{"formula": "4H-SiC", "case": "Co substitutional on C, 4H polytype, C k site, charge state +1, off-site Co resembling an interstitial-vacancy pair, free-carrier scattering neglected, defect concentration 1×10²⁰ cm⁻³, directionally averaged", "xc": "PBEsol (partly with r²SCAN force constants) + T-matrix and Boltzmann transport", "remark": "the same calculation in r2SCAN missed its lab check on dopants that give free carriers; from a small supercell, whose images affect the defect strongly; rough, as a distortion around the defect is nearly unstable", "lattice thermal conductivity κL at 300 K in the mass-only approximation for defect scattering [W m-1 K-1]": 220}